Zr₄AsN₂S (No. 187) by DFT-r2SCAN => volume per atom 15.4 Å3/atom